compound & case & theory & remark & result \\
\hline
(La, Ta)-codoped t-Hf$_{0.5}$Zr$_{0.5}$O$_2$ (P42/nmc) with dopants on 3.12% and 3.12% of cation sites, respectively & zero pressure, one Hf$_{15}$Zr$_{15}$LaTaO$_{64}$ SQS & r2SCAN+rVV10 & this method missed its lab check; functionals disagree widely & mean static permittivity (at fixed strain) 65.8; lowest principal static permittivity (at fixed strain) 18.7; middle principal static permittivity (at fixed strain) 79.3; highest principal static permittivity (at fixed strain) 99.4 \\
polar orthorhombic (Pca21) ZrO2 with Si on 6.25% of the cation sites, with the dopants filling adjacent cation planes in turn, normal to the polar phase's b axis & stress-free, Zr30Si2O64 cell & DFT-PBEsol & - & mean static permittivity (at fixed strain) 28.9; static permittivity along the long axis a (at fixed strain) 22.0; static permittivity along b (at fixed strain) 29.7; static permittivity along the polar axis c (at fixed strain) 35.0 \\
Hf-doped SrTiO$_3$ perovskite (7 Hf replacing Ti per 8 f.u.) & single SQS cell clamped at its stress-free shape and volume, P$\bar{1}$ space group, pseudocubic setting with a ≤ b ≤ c, one domain, T = 0 K & r2SCAN+rVV10 with PBEsol's Born charges and ε∞ & this method missed its lab check; omits the quantum motion that keeps real SrTiO3 non-polar & mean static permittivity 42.2; static permittivity along a 42.2; static permittivity along b 43.7; static permittivity along c 40.7 \\
RP Ba$_3$Zr$_2$O$_7$ & (001) film at -2% biaxial strain, space group Ccce, the ideal Ruddlesden-Popper cell's axes a ≤ b, single domain at 0 K and fixed strain & r2SCAN+rVV10 with PBEsol's Born charges and ε∞ & not checked against measurements & mean static permittivity 29.8; static permittivity normal to the film 26.4; static permittivity along a 31.6; static permittivity along b 31.6; static permittivity along c 26.4 \\
Ca-doped BaTiO$_3$ perovskite (7 Ca replacing Ba per 8 f.u.) & one quasi-random cell, stress-free, space group Pm, pseudocubic axes a ≤ b ≤ c, single domain at 0 K and fixed strain & DFT-PBEsol & the same calculation in r2SCAN+rVV10 missed its lab check; the cell is polar, so this may be a frozen ferroelectric's response & mean static permittivity 103; static permittivity along a 194; static permittivity along b 54.1; static permittivity along c 62.6 \\
monoclinic HfO$_2$, space group P21/c, doped with magnesium (3.12% of cation sites) and containing 1.56% compensating oxygen vacancies & ε$_{xx}$ = ε$_{yy}$ = +1% referred to the polar phase's (111) plane, this phase's own lowest-energy orientation, one SQS realization, Hf$_{31}$MgO$_{63}$ & DFT-PBEsol & not checked against measurements & mean static permittivity (at fixed strain) 18.9; static permittivity normal to the film (at fixed strain, with its long axis at about 55° to the film's normal, its twofold axis at about 55° to the film's normal and the normal within its obtuse angle) 20.5; mean optical permittivity 5.06; lowest principal static permittivity (at fixed strain) 16.2; middle principal static permittivity (at fixed strain) 19.6; highest principal static permittivity (at fixed strain) 20.9 \\
Pca21-phase Hf$_{0.5}$Zr$_{0.5}$O$_2$ doped with 6.25% Y and 3.12% Ti (cation-site basis) and containing 1.56% compensating O vacancies (O-site basis) & zero pressure, one Zr$_{15}$Hf$_{14}$Y$_2$TiO$_{63}$ SQS & DFT (LDA) & - & mean static permittivity (at fixed strain) 24.0; static permittivity along the long axis a (at fixed strain) 20.5; static permittivity along b (at fixed strain) 25.1; static permittivity along the polar axis c (at fixed strain) 26.4 \\
charge-compensated Sr-doped tetragonal ZrO$_2$ (P42/nmc) with Sr on 6.25% of cation sites and vacancies on 3.12% of O sites & ε$_{xx}$ = ε$_{yy}$ = 0% referred to the polar phase's (001) plane, this phase's own lowest-energy orientation, one SQS realization, Zr$_{30}$Sr$_2$O$_{62}$ & DFT-PBEsol & the same calculation in r2SCAN+rVV10 missed its lab check; the tetragonal cell is distorted, and is tetragonal only on average & mean static permittivity (at fixed strain) 36.7; static permittivity normal to the film (at fixed strain, with its fourfold axis in the film's plane) 40.9; lowest principal static permittivity (at fixed strain) 24.5; middle principal static permittivity (at fixed strain) 35.5; highest principal static permittivity (at fixed strain) 50.0 \\